## TiSnSe4 [P2/m, no. 10], phosphorus atom occupying a selenium lattice site (next to 1 Sn and 2 Ti), on 1 of 16 sublattice sites
PBE+D3(BJ) results
ΔE_sub: 1.27 eV

## CaMnZn2 [P4/nmm], (100) surface, 4.0 Å film
PBEsol results
theoretical VBM–CBM gap: 0.00 eV

## MgZnGaAl3O8 [R3m]
SevenNet-0 (machine-learned potential) results
compression modulus: 178 GPa

## Co2GaAl [P4/mmm, no. 123], (110) face, 6.1 Å thick
PBE results
mean nearest-neighbour distance: 2.454 angstrom
distance between the top and bottom atomic planes of the slab: 4.480 angstrom
shortest interatomic distance: 2.412 angstrom

## zirconium titanate [Pmma, no. 51], (100) face, 7.8 Å thick
RPBE results
ionization energy: 6.51 eV

## SiGeO4 [I41md, no. 109], (110) face, 4.3 Å thick
PBEsol results
theoretical VBM–CBM gap: 3.17 eV

## Sc2InN3 [C2/m, no. 12]
PBEsol results
average volume per atom: 11.6 A^3/atom

## TaNb5AsP5 [Cm, no. 8], neutral antisite arsenic on the niobium sublattice (site 5 of 5), 36-atom supercell, elemental reference states
SevenNet-l3i5 (machine-learned potential) results
E_f: 3.73 eV

## Ga2InN3 [P-3m1], (10-10) surface, 5.3 Å film
PBEsol results
work function Φ: 3.71 eV

## Mg4ZnCd2O7 [Cm, no. 8]
PBE results
formation enthalpy: -1.94 eV/atom

## CdZnTe2 [Cm, no. 8], (010) face, 4.4 Å thick
r2SCAN results
specific surface energy: 0.23 J/m²

## Pt3S2Se4 [P-3m1], neutral H interstitial, 36-atom cell
GFN1-xTB (tight binding) results
average DOS within approximately ±0.4 eV of the Fermi level: 0.304 states/eV per atom